{"formula": "monoclinic RbKLaYO4", "sg": "P2/m, monoclinic", "xc": "SevenNet-0 (machine-learned potential)", "heat of formation [eV atom⁻¹]": -2.70}
{"formula": "tetragonal K2AlH5", "sg": "P4/mmm, tetragonal", "xc": "GGA-PBEsol", "heat of formation [eV atom⁻¹]": -0.27}
{"formula": "trigonal MgZn2S2Te", "sg": "P3m1, trigonal", "xc": "GGA-PBEsol", "heat of formation [eV atom⁻¹]": -0.82}
{"formula": "tetragonal SrZn2AlSi", "sg": "I4mm, tetragonal", "xc": "OFR2", "remark": "doubtful: it includes the strain energy of another functional's geometry", "heat of formation [eV atom⁻¹]": -0.33}
{"formula": "monoclinic TiB3", "sg": "C2/m, monoclinic", "xc": "r2SCAN+rVV10", "heat of formation [eV atom⁻¹]": -0.57}
{"formula": "tetragonal Zr2AgCu", "sg": "P4mm, tetragonal", "xc": "LDA", "heat of formation [eV atom⁻¹]": -0.13}
{"formula": "Cu2MnSbS4", "sg": "I-42m", "xc": "LDA", "remark": "doubtful: it includes the strain energy of another functional's geometry", "heat of formation [eV atom⁻¹]": -0.28}
{"formula": "Cr2PdNi3P3", "sg": "Amm2", "xc": "HSE", "heat of formation [eV atom⁻¹]": -0.60}
{"formula": "cubic TiNbTa4", "sg": "F-43m, cubic", "xc": "MACE-MPA-0 (machine-learned potential)", "heat of formation [eV atom⁻¹]": 0.21}
{"formula": "Ba3MgO4", "sg": "Pmmm", "xc": "r2SCAN+D4", "remark": "doubtful: it includes the strain energy of another functional's geometry", "heat of formation [eV atom⁻¹]": -2.60}
{"formula": "CsKSe", "sg": "F-43m", "xc": "RPA@r2SCAN", "heat of formation [eV atom⁻¹]": -1.25}
{"formula": "BaZrS3", "sg": "R-3c", "xc": "GGA-PBEsol", "heat of formation [eV atom⁻¹]": -1.90}